First-principles data

formula & system & method & remark & result \\
\hline
free-standing α-Ga$_{2}$O$_{3}$(10$\bar{1}$0) slab (corundum, R$\bar{3}$c) with 10 cation layers & indexing cell: 5.0 × 5.0 × 13.4 Å, adsorbates: none & PBEsol on r²SCAN+rVV10 geometries & not checked against measurements & γ$_{surf}$ (mean of both faces) 1.60 J/m²; energy relative to bulk β (C2/m) 359.4 meV per cation; energy of the parent polymorph referenced to bulk β (C2/m) 24.7 meV per cation; magnitude of the vacuum-level offset between the two faces 0.00 eV \\
isolated slab with 8 metal-atom layers built from bulk non-polar Pbcn Hf$_{0.5}$Zr$_{0.5}$O$_{2}$ in the (100) orientation & indices in the a, b, c = 4.9, 5.7, 5.2 Å setting, Hf/Zr alternating plane by plane, adsorbate-free & r²SCAN+rVV10 & not checked against measurements; it may have no barrier to the lower form; only metastable & γ$_{surf}$ (mean of both faces) 2.26 J/m²; ΔE vs. bulk monoclinic (P21/c) 654.2 meV per cation; excess energy over the most stable geometry identified for the same slab 35 meV per cation; magnitude of the vacuum-level offset between the two faces 0.00 eV \\
a free-standing (010) film of 4 cation layers cut from antipolar orthorhombic (Pbca) ZrO2 & indexed on a 10.1 × 5.3 × 5.1 Å cell, bare & r²SCAN on r²SCAN+rVV10 geometries & not checked against measurements; it may have no barrier to the lower form; only metastable & γ$_{surf}$ (mean of both faces) 1.68 J/m²; ΔE vs. bulk monoclinic (P21/c) 712.5 meV per cation; magnitude of the vacuum-level offset between the two faces 0.00 eV \\
unsupported 10-cation-layer slab model of the rutile (P42/mnm) TiO$_{2}$ (001) surface & 2×2 surface supercell (84 Å²), each surface carrying 3 additional O as peroxo species & PBEsol on r²SCAN+rVV10 geometries & not checked against measurements & γ$_{surf}$ (mean of both faces, relative to the crystal and free O2 at 0 K) 1.43 J/m²; peroxide formation energy per added O, referenced to the clean slab and O$_{2}$ (negative = exothermic) 0.212 eV; magnitude of the vacuum-level offset between the two faces 0.01 eV \\
isolated (01$\bar{1}$1)-oriented La$_{2}$O$_{3}$ film with 6 cation layers, taken from the hexagonal P-3m1 structure & orientation referred to a 3.9 Å × 3.9 Å × 6.1 Å cell, 2×1 periodic cell, after adsorption of 3 HF per 55 Å² on each face & one-shot HSE06 on r²SCAN+rVV10 orbitals and geometries & not checked against measurements & γ$_{surf}$ (mean of both faces, relative to the crystal and free HF at 0 K) -1.04 J/m²; energy relative to bulk h-phase (P-3m1) and molecular HF at 0 K -296.5 meV per cation; total-energy change on adsorption per HF added to the pristine slab (negative if stabilizing) -1.953 eV \\
free-standing (100) slab of polar orthorhombic (Pca21) HfO$_{2}$ with 6 cation layers & polar c axis, bare surfaces & PBEsol on r²SCAN+rVV10 geometries & not checked against measurements; it may have no barrier to the lower form; only metastable & γ$_{surf}$ (mean of both faces) 1.63 J/m²; ΔE vs. bulk monoclinic (P21/c) 489.2 meV per cation; magnitude of the vacuum-level offset between the two faces 0.00 eV \\